Simulation summary

Pt1 Ru6 [C2/m], (100) surface plane, 13.3 Å thin film by vdW-DF → density of states within about 0.2 eV of the Fermi level 1.228 states/eV per atom
Co3CuAl4 [P2/m] by DFT (r2SCAN) → shortest distance between two atoms 2.396 Å
Pb4 Se2 Sn1 Te3 [Imm2] by hybrid DFT (HSE06) → computed widest gap near the Fermi level 0.715 eV, computed gap between filled and empty levels 0.715 eV
Br4 In1 K3 [I4/mmm] by DFT (r2SCAN) → mean electron mass 0.42 m_e